First-principles data

We ran r2SCAN ΔSCF on the Al_Si-Naᵢ associate in c-elemental silicon (charge 0, atom: Na with 1 Al at 2.53 Å and 9 Si at 2.53 to 2.79 Å, part of the defect) (remark: such values missed their lab check, which had only other elements; one k-point can split like atoms by about 0.3 eV) and found that its core-level Na 1s binding-energy shift (relative to interstitial Na at charge +1) is -0.49 eV, its initial-state part of the Na 1s shift (relative to interstitial Na at charge +1) is -0.48 eV and its final-state (screening) part of the Na 1s shift (relative to interstitial Na at charge +1) is -0.01 eV.